transition-state theory on RPBE//r2SCAN+rVV10 predicts that the reaction N-InMe2* + N2H4 → N-InMe(NHNH2)* + CH4 (co-reactant's ligand exchange; following N-H* + InMe3 → N-InMe2* + CH4; the grafted In is bonded to one N and two NH2 of the surface) on β-Si₃N₄(0001) with NH₂ at 6.0 × 10¹⁴ cm⁻² and NH at 6.0 × 10¹⁴ cm⁻² (A_cell = 1.50 nm²) (remark: r2SCAN+rVV10 missed its lab check on barriers; other bonds change too) has a log10 of the rate constant (s⁻¹) for reaction from the adsorbed state at 100 °C of -12.2, a log10 of the rate constant (s⁻¹) for reaction from the adsorbed state at 200 °C of -7.2, a log10 of the rate constant (s⁻¹) for reaction from the adsorbed state at 300 °C of -3.9 and a log10 of the rate constant (s⁻¹) for reaction from the adsorbed state at 400 °C of -1.6.
r2SCAN on r2SCAN+rVV10 geometries gives a free-standing (112) film of 8 cation layers cut from tetragonal (P42/nmc) HfO2 (indexed on a 3.6 × 3.6 × 5.2 Å cell, with 1 H2O taken up on each face per 36 Å² cell) (remark: the same calculation in r2SCAN+rVV10 missed its lab check; the bare film is only metastable; it may have no barrier to the lower form; only metastable) an energy of adsorption on the initially bare film, per H₂O (negative when energetically favoured) of -2.672 eV.